Computed values

We ran r2SCAN on the (0001) surface of Sr4Ru3O12 in R-3 and found that its workfunction is 4.5 eV.
We ran r2SCAN on the (100) surface of YHf2Au7 in Pmmn and found that its workfunction is 4.4 eV.
We ran r2SCAN on the (106) PdCu<sub>6</sub>Au<sub>5</sub> surface in P4/mmm and found that its workfunction is 4.9 eV.
We ran r2SCAN on the (210) surface of IrO2 in Pa-3 and found that its workfunction is 5.7 eV.
We ran r²SCAN+rVV10 on the (01-18) Ge<sub>3</sub>Te<sub>4</sub> surface in R-3m and found that its workfunction is 4.6 eV.
We ran r2SCAN on a (041)-oriented surface of MgNi<sub>2</sub>O<sub>3</sub>(O<sub>2</sub>) in Cmcm and found that its workfunction is 4.9 eV.
We ran r2SCAN on the (110) surface of Co3Si in Cmcm and found that its workfunction is 4.4 eV.
When the (114) surface of Cu2NiAl in I4/mmm (no spin) is calculated with PBEsol, the workfunction is 4.7 eV.
We ran r2SCAN on the (20-25) surface of Mg2Cu3Ga in R-3m and found that its workfunction is 3.9 eV.
We ran rev-vdW-DF2 on the (20-21) BiTe<sub>2</sub> surface in P-3m1 and found that its workfunction is 4.6 eV.
We ran r²SCAN+rVV10 on the (0001) surface of AuHg2 in P63/mmc and found that its workfunction is 4.3 eV.
When the (201) BaCuSi surface in P2<sub>1</sub>3 is calculated with r²SCAN+rVV10, the workfunction is 3.1 eV.
When the (041) WSi<sub>2</sub> surface in C2/m is calculated with PBEsol, the workfunction is 4.8 eV. When WSi2 (I4/mmm) is measured, the work function is 4.62 eV.
We ran r2SCAN on the (001) Ta<sub>6</sub>PdSn surface in Pmma and found that its workfunction is 4.6 eV.
When the (21-30) C14 W<sub>2</sub>Co<sub>3</sub>Si surface is calculated with r2SCAN, the workfunction is 4.5 eV.
When the (10-10) D019 Fe<sub>3</sub>Ge surface in P6<sub>3</sub>/mmc is calculated with r2SCAN, the workfunction is 4.7 eV.